First-principles data

## NaLi2Bi3S6 in C2/m, +3% biaxial strain in the (010) plane
DFT (PBEsol) results
remark: doubtful
hole conductivity effective mass (directional harmonic mean): 0.590 mₑ

## sillimanite (Al2SiO5), -0.8% (100) biaxial strain
DFT (PBEsol) results
hole conductivity effective mass (directional harmonic mean): 2.482 mₑ
strain-induced change in total energy: 1.420 meV atom⁻¹
average of the two in-plane principal stresses (tension taken as positive): -2.528 GPa

## CdIn2Se4 in I-4, on the lattice of ZnIn2Se4
DFT (PBEsol) results
hole conductivity effective mass (directional harmonic mean): 0.176 mₑ

## monoclinic ZrO2 in P21/c, -1.5% biaxial strain in the (001) plane
DFT (PBEsol) results
remark: doubtful
hole conductivity effective mass (directional harmonic mean): 3.180 mₑ

## cubic TiSiO4 (titanium orthosilicate) in #216, cell parameters taken from GeSiO4
DFT (PBEsol) results
remark: doubtful
hole conductivity effective mass (directional harmonic mean): 1.585 mₑ

## trigonal ordered Sc0.5Al0.5N in #156, cell parameters taken from InAlN2
DFT (PBEsol) results
hole conductivity effective mass (directional harmonic mean): 2.306 mₑ

## W3MoS6Se2 in Imm2, +1% biaxial strain in the (010) plane
GFN1-xTB (tight binding) results
hole conductivity effective mass (directional harmonic mean): 0.871 mₑ
strain-induced change in total energy: 2.313 meV atom⁻¹
average of the two in-plane principal stresses (tension taken as positive): 2.078 GPa

## hexagonal InAlO3 in #194, (10-10)-plane biaxial strain: +2%, cell clamped out of plane
DFT-LDA results
remark: doubtful
hole conductivity effective mass (directional harmonic mean): 1.473 mₑ

## trigonal CdGe2I6 in #164
GLLB-SC results
hole conductivity effective mass (directional harmonic mean): 1.249 mₑ

## monoclinic Cs3Bi7Se12 in #8, [100] axis strained uniaxially by +2%
r2SCAN meta-GGA results
hole conductivity effective mass (directional harmonic mean): 0.314 mₑ

## MgZn4O5 in C2/m
r2SCAN+D4 results
remark: doubtful
hole conductivity effective mass (directional harmonic mean): 0.891 mₑ

## BiSbSeTe2, sheet
DFT (PBEsol) results
hole conductivity effective mass (directional harmonic mean): 0.235 mₑ